Formula & Space group & System & Theory & Remark & Result \\
\hline
cubic scandium oxide & Ia-3 & hydrogen interstitial defect & HSE & - & transition level ε(+/-) measured from the VBM 3.79 eV; transition level ε(+/-) measured down from the CBM 1.90 eV \\
orthorhombic CaY2S4 & Pnma & hydrogen interstitial defect & HSE & - & transition level ε(+/-) measured from the VBM 1.95 eV; transition level ε(+/-) measured down from the CBM 0.51 eV \\
ZnAl2Se4 & I-4 & Se on Al's site, site 2b at 0 0 0.5 & r²SCAN with HSE06 band edges & further charges may be stable & transition level ε(2-/3-) measured from the VBM 2.86 eV; transition level ε(2-/3-) measured down from the CBM 0.44 eV \\
tetragonal SrCuTeF & P4/nmm & copper vacancy & DD-RSH-CAM & - & acceptor ionization energy (0/-) 0.08 eV; transition level ε(0/-) measured down from the CBM 3.16 eV \\